transition-state theory on optB88-vdW//r2SCAN+rVV10 gives MoCl5 adsorbed on a full inhibitor layer of HCOOH (bound by HCOOH + OH* → CHO2* + H2O; 4.5 per nm²) on amorphous Al₂O₃ surface with an OH density of 7.2 nm⁻² (1.11 nm² surface unit cell, gas-phase pressure of 10 Pa) (remark: not checked against measurements; one patch of a glass that a learned potential made; the slab has a lower form; with estimated vibrations) a log10(θ) at adsorption-desorption equilibrium for the intact molecule, 400 °C, reactions ignored of -3.7.

transition-state theory on optB88-vdW//r2SCAN+rVV10 predicts that bis(cyclopentadienyl)ruthenium adsorbed on a full inhibitor layer of trimethoxy(propyl)silane (bound by Si(nPr)(OMe)3 → SiC5H13O2* + CH3O*; 1.7 per nm²), less one molecule per cell, on pristine TiN(100) (1.78 nm² surface unit cell, gas-phase pressure of 10 Pa) (remark: not checked against measurements; with estimated vibrations) has a log10(θ) at adsorption-desorption equilibrium for the intact molecule, 250 °C, reactions ignored of -3.3.

transition-state theory on HSE06-D3(BJ)//r2SCAN+rVV10 gives MoO2Cl2 adsorbed on a full inhibitor layer of methanesulfonic acid (bound by MeSO3H + OH* → CH3SO3* + H2O; 3.4 per nm²) on amorphous SiO₂ surface with an OH density of 4.1 nm⁻² (1.45 nm² surface unit cell, gas-phase pressure of 10 Pa) (remark: not checked against measurements; one patch of a glass that a learned potential made; the slab has a lower form; with estimated vibrations) a log10(θ) at adsorption-desorption equilibrium for the intact molecule, 400 °C, reactions ignored of -8.0.

transition-state theory on rev-vdW-DF2//r2SCAN+rVV10 predicts that bis(tert-butylimido)bis(dimethylamido)molybdenum adsorbed on amorphous Ta₂O₅ surface with an OH density of 4.7 nm⁻² (1.27 nm² surface unit cell, gas-phase pressure of 10 Pa) (remark: not checked against measurements; a lower, reacted state exists; crowded by its periodic images; one patch of a glass that a learned potential made; the slab has a lower form) has a log10(θ) at adsorption-desorption equilibrium for the intact molecule, 250 °C, reactions ignored of -3.6.

transition-state theory on optB88-vdW//r2SCAN+rVV10 gives H2O adsorbed on a full inhibitor layer of ethanethiol (bound by EtSH → C2H5S* + ½ H2; 6.3 per nm²) on bare Ru(0001) surface (1.57 nm² surface unit cell, gas-phase pressure of 10 Pa) (remark: r2SCAN+rVV10 missed its lab check on layers' densities and losses) a log10(θ) at adsorption-desorption equilibrium for the intact molecule, 250 °C, reactions ignored of -11.4.

transition-state theory on optB88-vdW//r2SCAN+rVV10 predicts that butyl(dimethylamino)dimethylsilane adsorbed on bare Cu(111) surface (1.48 nm² surface unit cell, gas-phase pressure of 10 Pa) (remark: not checked against measurements) has a log10(θ) at adsorption-desorption equilibrium for the intact molecule, 250 °C, reactions ignored of -4.5.

transition-state theory on optB88-vdW//r2SCAN+rVV10 predicts that bis(tert-butylimido)bis(dimethylamido)molybdenum adsorbed on a full inhibitor layer of trimethoxy(propyl)silane (bound by Si(nPr)(OMe)3 → SiC5H13O2* + CH2O* + ½ H2; 2.0 per nm²) on bare W(110) surface (1.48 nm² surface unit cell, gas-phase pressure of 10 Pa) (remark: not checked against measurements; with estimated vibrations) has a log10(θ) at adsorption-desorption equilibrium for the intact molecule, 250 °C, reactions ignored of -5.4.

transition-state theory on optB88-vdW//r2SCAN+rVV10 predicts that (cyclopentadienyl)tris(dimethylamido)hafnium adsorbed on a full inhibitor layer of acetylacetone (enol) (bound by Hacac + NH2* → C5H7O2* + NH3; 3.4 per nm²), less one molecule per cell, on amorphous Si₃N₄, surface groups: 4.3 NH₂/nm² + 4.3 NH/nm² (1.16 nm² surface unit cell, gas-phase pressure of 10 Pa) (remark: not checked against measurements; one patch of a glass that a learned potential made; the slab has a lower form; with estimated vibrations) has a log10(θ) at adsorption-desorption equilibrium for the intact molecule, 250 °C, reactions ignored of -4.9.

transition-state theory on r2SCAN+rVV10 predicts that bis(ethylcyclopentadienyl)ruthenium adsorbed on a full inhibitor layer of ethanol (bound by EtOH → C2H5O* + ½ H2; 5.9 per nm²) on bare Mo(110) surface (1.54 nm² surface unit cell, gas-phase pressure of 10 Pa) (remark: not checked against measurements; with estimated vibrations) has a log10(θ) at adsorption-desorption equilibrium for the intact molecule, 250 °C, reactions ignored of -8.6.

transition-state theory on ωB97M-V//r2SCAN+rVV10 gives MoO2Cl2 adsorbed on a full inhibitor layer of butanethiol (bound by BuSH + OH* → C4H9S* + H2O; 2.7 per nm²), less one molecule per cell, on amorphous TiO₂ surface with an OH density of 4.1 nm⁻² (1.46 nm² surface unit cell, gas-phase pressure of 10 Pa) (remark: not checked against measurements; one patch of a glass that a learned potential made; with estimated vibrations) a log10(θ) at adsorption-desorption equilibrium for the intact molecule, 400 °C, reactions ignored of -2.5.

transition-state theory on rev-vdW-DF2//r2SCAN+rVV10 predicts that (cyclopentadienyl)tris(dimethylamido)hafnium adsorbed on a full inhibitor layer of pyrrole (bound by pyrrole + OH* → C4H4N* + H2O; 3.3 per nm²), less one molecule per cell, on amorphous HfO₂ surface with an OH density of 6.7 nm⁻² (1.19 nm² surface unit cell, gas-phase pressure of 10 Pa) (remark: not checked against measurements; one patch of a glass that a learned potential made; with estimated vibrations) has a log10(θ) at adsorption-desorption equilibrium for the intact molecule, 250 °C, reactions ignored of -4.2.